Calculated properties

With rev-vdW-DF2, we obtain for MoBr3 (P63/mcm) (remark: has imaginary modes; open d shells are described poorly without a U) an energy difference E(Pmmn) − E(this phase) of 0.006 eV/atom.
Calculations on MoI3 (P63/mcm) with rev-vdW-DF2 (remark: has imaginary modes; open d shells are described poorly without a U) yield an energy difference E(Pmmn) − E(this phase) of 0.003 eV/atom.
Calculations on ZrI3 (P63/mcm) with rev-vdW-DF2 (remark: has imaginary modes) yield an energy difference E(Pmmn) − E(this phase) of 0.003 eV/atom.